Simulation summary

Formula; Symmetry; System; Theory; Remark; Result
Dy3AgGeS7; P63; S vacancy, site 6c at 0.1 0.58 0.65; r²SCAN with HSE06 band edges; "further charges may be stable; 4f levels left out"; "transition level ε(2+/0) measured from the VBM 0.92 eV; transition level ε(2+/0) measured down from the CBM 2.01 eV"
tetragonal TiCu₂Rb₂S₄; No. 132; Co dopant on a Cu site (Co(Cu)); r²SCAN with HSE06 band edges; further charges may be stable; "transition level ε(+/0) measured from the VBM 0.82 eV; transition level ε(+/0) measured down from the CBM 1.82 eV; transition level ε(0/-) measured from the VBM 2.58 eV; transition level ε(0/-) measured down from the CBM 0.06 eV"
tetragonal CdMgSi₂As₄; No. 82; In dopant on a Cd site (In(Cd)); r²SCAN with HSE06 band edges; -; "transition level ε(+/0) measured from the VBM 1.86 eV; transition level ε(+/0) measured down from the CBM 0.03 eV"
α-gallium oxide; -; H interstitial (Hᵢ); r²SCAN with HSE06 band edges; -; "transition level ε(+/0) measured from the VBM 4.60 eV; transition level ε(+/0) measured down from the CBM 0.02 eV"
monoclinic ZrO2; P21/c; Hf on Zr's site next to Si on Zr's site; PBE0; -; "transition level ε(+/0) measured from the VBM 1.11 eV; transition level ε(0/-) measured from the VBM 5.09 eV"
monoclinic HfZrO₄ (HZO); No. 7; Ta dopant on a Hf site next to the Zr vacancy (Ta(Hf)–V(Zr)), ordered alloy structure; PBE0; Ta_Hf–v_Zr can rearrange into a lower defect; "transition level ε(-/3-) measured from the VBM 2.19 eV; transition level ε(3-/4-) measured from the VBM 5.66 eV"
trigonal MoSeS (molybdenum sulfide selenide); No. 164; Mo vacancy (V(Mo)); HSE06; further charges may be stable; "transition level ε(0/-) measured from the VBM 0.30 eV; transition level ε(0/-) measured down from the CBM 0.99 eV; transition level ε(-/2-) measured from the VBM 0.96 eV; transition level ε(-/2-) measured down from the CBM 0.34 eV"
monoclinic Sr₂Ge₃O₈; No. 12; Li dopant on a Sr site (Li(Sr)); r²SCAN with HSE06 band edges; -; "transition level ε(0/-) measured from the VBM 1.19 eV; transition level ε(0/-) measured down from the CBM 3.48 eV"
příbramite (copper antimony diselenide); -; interstitial Sb (Sbᵢ); HSE06; -; "transition level ε(3+/+) measured from the VBM 0.44 eV; transition level ε(3+/+) measured down from the CBM 0.76 eV"
HoAl3(BO3)4; R32; Mg on Ho's site; r²SCAN with HSE06 band edges; "further charges may be stable; 4f levels left out"; "transition level ε(0/-) measured from the VBM 1.39 eV; transition level ε(0/-) measured down from the CBM 6.14 eV"
orthorhombic Ga₄BaO₇; No. 31; N dopant on an O site (N(O)), at (0.23, 0.85, 0.36) on the 4b Wyckoff position; r²SCAN with HSE06 band edges; -; "transition level ε(+/0) measured from the VBM 0.86 eV; transition level ε(+/0) measured down from the CBM 3.72 eV; transition level ε(0/-) measured from the VBM 2.04 eV; transition level ε(0/-) measured down from the CBM 2.54 eV"
α-BeI2; Ibam; I vacancy; HSE06; -; "transition level ε(+/0) measured from the VBM 2.52 eV; transition level ε(+/0) measured down from the CBM 2.25 eV; transition level ε(0/-) measured from the VBM 3.37 eV; transition level ε(0/-) measured down from the CBM 1.41 eV"
trigonal CdMgTe₂; No. 156; Li dopant on a Mg site (Li(Mg)); DD-RSH-CAM; further charges may be stable; "transition level ε(+/-) measured from the VBM 0.25 eV; transition level ε(+/-) measured down from the CBM 2.54 eV"
rhombohedral InCdSbTe; No. 160; Sb-on-Te antisite defect (Sb(Te)); HSE06; -; "transition level ε(0/-) measured from the VBM 0.03 eV; transition level ε(0/-) measured down from the CBM 0.78 eV"
orthorhombic Y₂TeSe₂; No. 71; Zr dopant on an Y site (Zr(Y)); HSE06; further charges may be stable; "transition level ε(+/0) measured from the VBM 1.76 eV; transition level ε(+/0) measured down from the CBM 0.38 eV"
orthorhombic Sc₂BaTe₄; No. 62; Zr dopant on a Sc site (Zr(Sc)), Wyckoff 4c, x = 0.08, y = 0.25, z = 0.9; r²SCAN+rVV10 with HSE06 band edges; -; "transition level ε(+/0) measured from the VBM 0.82 eV; transition level ε(+/0) measured down from the CBM 0.22 eV"
normal spinel magnesium orthotitanate; No. 227; Al dopant on a Ti site (Al(Ti)); HSE06; further charges may be stable; "transition level ε(0/-) measured from the VBM 1.16 eV; transition level ε(0/-) measured down from the CBM 5.14 eV"
Y2(CN2)3; C2/m; interstitial N; HSE06; -; "transition level ε(2+/+) measured from the VBM 0.34 eV; transition level ε(2+/+) measured down from the CBM 3.23 eV; transition level ε(+/0) measured from the VBM 1.44 eV; transition level ε(+/0) measured down from the CBM 2.13 eV; transition level ε(0/-) measured from the VBM 2.06 eV; transition level ε(0/-) measured down from the CBM 1.51 eV"
Na3AsS3; P213; F on S's site; HSE06; -; "transition level ε(+/0) measured from the VBM 1.49 eV; transition level ε(+/0) measured down from the CBM 1.94 eV; transition level ε(0/-) measured from the VBM 2.30 eV; transition level ε(0/-) measured down from the CBM 1.13 eV"
1T-tin diselenide; No. 164; Se vacancy (V(Se)); HSE06; further charges may be stable; "transition level ε(2+/0) measured from the VBM 0.89 eV; transition level ε(2+/0) measured down from the CBM 0.41 eV"
orthorhombic WMg₃N₄; No. 31; N vacancy (V(N)), site 2a: 0 0.14 0.6; DD-RSH-CAM; further charges may be stable; "transition level ε(2+/+) measured from the VBM 1.12 eV; transition level ε(2+/+) measured down from the CBM 4.45 eV; transition level ε(+/0) measured from the VBM 3.75 eV; transition level ε(+/0) measured down from the CBM 1.82 eV; transition level ε(0/-) measured from the VBM 4.37 eV; transition level ε(0/-) measured down from the CBM 1.20 eV"
hexagonal MoW₇Se₁₆; No. 187; H interstitial (Hᵢ); DD-RSH-CAM; -; "transition level ε(+/0) measured from the VBM 1.16 eV; transition level ε(+/0) measured down from the CBM 0.31 eV"
monoclinic AlVO₄ (aluminum vanadate); No. 12; interstitial Al (Alᵢ); HSE06; -; "transition level ε(3+/2+) measured from the VBM 1.60 eV; transition level ε(3+/2+) measured down from the CBM 2.27 eV; transition level ε(2+/0) measured from the VBM 2.36 eV; transition level ε(2+/0) measured down from the CBM 1.51 eV"
P-copper(I) tetrathiomolybdate; -; Nb dopant on a Mo site (Nb(Mo)); HSE06; -; "transition level ε(0/-) measured from the VBM 0.46 eV; transition level ε(0/-) measured down from the CBM 1.37 eV"